hydroxyl-covered monoclinic HfO2(-111) with OH densities of 2.3 nm⁻² (terminal) and 2.3 nm⁻² (bridging), C atom (bonded to O and Co; one of 6 alike) of intact adsorbed dicobalt hexacarbonyl tert-butylacetylene, surface concentration Γ = 0.76 nm⁻² / r²SCAN ΔSCF on r²SCAN+rVV10 geometries (remark: not checked against measurements) / initial-state part of the C 1s shift (relative to C bonded to O and Co in gaseous CCTBA, a mean over 6 such atoms) 0.82 eV
wurtzite AlN (P63mc), B on Al's site next to a vacancy of N, charge 0, spin 1/2, about Cs symmetry, nucleus: Al with 3 N at 1.90 to 1.92 Å, 3.34 Å from the atom with the most spin, mean of 2 alike / HSE06 hybrid DFT (remark: the isotropic part lacks core polarization) / ²⁷Al principal hyperfine constant Aii (smallest in magnitude) 0.91 MHz / intermediate-magnitude principal component of A(²⁷Al) 2.66 MHz / largest-magnitude principal value of the ²⁷Al hyperfine tensor 10.5 MHz
interstitial O beneath the N-terminated (10-11) surface of ε-TaN, weakest-bound O at 4.8 atoms/nm² (4/cell), most stable site at 2.15–4.3 Å depth, others still adsorbed / BEEF-vdW on rescaled rev-vdW-DF2 geometries (remark: the same calculation in rev-vdW-DF2 missed its lab check on pure metals) / energy relative to adsorbed O 1.25 eV
monoclinic zirconium oxide, pair made of an Al-on-Zr substitution and a N-on-O substitution (Al(Zr)–N(O)), charge -1, spin 1/2, on the O site with 3 Zr at a mean 2.09 Å, about C1 symmetry, nucleus: O with 4 Zr at 2.13 to 2.31 Å, 3.07 Å from the atom with the most spin / HSE06 hybrid DFT (remark: this charge is never the stable one) / isotropic part of the ¹⁷O hyperfine tensor -4.50 MHz / anisotropic ¹⁷O hyperfine coupling constant b (A∥ = a + 2b) -1.94 MHz / ¹⁷O NQCC -0.68 MHz / nuclear quadrupole coupling asymmetry η 0.19 / Voronoi spin population of the atom 0.012 electrons / net s-electron spin within the atom's projector augmented-wave sphere 0.001 electrons
a-InGaO (In:Ga = 2:1), Ga atom (neighbours O at 1.87, 1.88, 1.90, 2.02 and 2.03 Å; nearest metal In at 3.27 Å), pristine, quenched model 5 / r2SCAN meta-GGA (remark: not checked against measurements; a learned potential made the glass) / initial-state chemical shift of the Ga 1s binding energy from its mean in the defect-free film 0.13 eV
the reaction Ru(C6H6)(chd)* → Ru(C6H6)* + chd* on Ru(10-15) precovered with 1.2 chd per nm², 1.69 nm² cell, chd: 1,3-cyclohexadiene / RPBE//rev-vdW-DF2 (remark: DFT didn't follow the whole path) / transition-state energy referenced to the vapor-phase reactant 0.05 eV
cubic indium sesquioxide, Re-on-In substitution (Re(In)), charge +4, on the In site with 6 O at 2.13 to 2.23 Å, atom: In with 6 O at 2.11 to 2.48 Å, 3.5 Å from the defect / HSE06 ΔSCF on r²SCAN geometries (remark: such values missed their lab check, which had only other elements) / In 3d BE shift referenced to the same crystallographic site in the pristine host 1.62 eV / In 3d XPS chemical shift vs. the mean of all indium sites in the defect-free crystal 1.58 eV
the reaction IrCp(CO)2* + O* → Ir(CO)2* + cyclo[CH(O)CHCHCHCH]* on Ir(111) precovered with 7.4 O per nm², 1.61 nm² cell / RPBE//rev-vdW-DF2 (remark: the barrier may be far too high, as the path may not begin at the reactant's lowest pose; the barrier may be too low, as DFT didn't follow the whole path; a lower path may have been missed; DFT didn't follow the whole path) / transition-state energy relative to the separately adsorbed reactants 2.81 eV
a-InGaO (In:Ga = 1:1), O atom (neighbours In at 2.05 Å (which has 4 O), In at 2.16 Å (5 O), In at 2.31 Å (6 O), In at 2.35 Å (6 O); 2.18 Å from the defect) at an O vacancy (charge +2; the missing O was bonded to 3 In and 1 Ga; nearest metals In at 2.4 Å, In at 2.4 Å, Ga at 2.5 Å, In at 2.6 Å and Ga at 3.1 Å), smeared by 1 eV, energy axis anchored to the peak position measured for ZnO / LAK with a full core hole on r²SCAN geometries (remark: such values missed their lab check; a learned potential made the glass; includes a lasting rearrangement of the glass) / photon energy at which the O K-edge absorption cross section first reaches 0.25 Mb 531.45 eV / centroid energy of the O K-edge absorption spectrum between 528 and 548 eV 538.12 eV / oxygen K-edge absorption peak energy (1st of 3 peaks) 533.0 eV / O K-edge NEXAFS peak energy (2nd peak out of 3) 537.7 eV / O K-edge XANES peak position (peak 3 of 3) 542.0 eV
MgO (Fm-3m), Hg on Mg's site, charge -1, spin 1/2, about Oh symmetry, nucleus: Mg with 6 O at 2.10 to 2.13 Å, 2.97 Å from the atom with the most spin, mean of 12 alike / r²SCAN on HSE06 geometries / e²qQ/h for ²⁵Mg 2.79 MHz / Voronoi spin population of the atom 0.003 electrons
α-aluminium oxide (R-3c, No. 167), pair made of a Ca-on-Al substitution and a Si-on-Al substitution (Ca(Al)–Si(Al)), charge +1, spin 1/2, about C1 symmetry, nucleus: Al with 6 O at 1.85 to 1.99 Å, 1.87 Å from the atom with the most spin / r²SCAN on HSE06 geometries (remark: the isotropic part lacks core polarization) / a_iso(²⁷Al) -11.6 MHz / b(²⁷Al) = (A∥ − A_iso)/2 0.65 MHz
Si3H8* → SiH3SiH2* + SiH3* step on Si-terminated CoSi2(111) already holding 6.3 CH2CHCH2* per nm², cell cross-section 1.12 nm^2 / r²SCAN+rVV10//rev-vdW-DF2 (remark: not checked against measurements; the surface itself rearranges; the layer rearranges into a higher form than its reference, and a lower one may exist; the search may have missed a lower arrangement of the layer) / energy of reaction with all species adsorbed separately 1.41 eV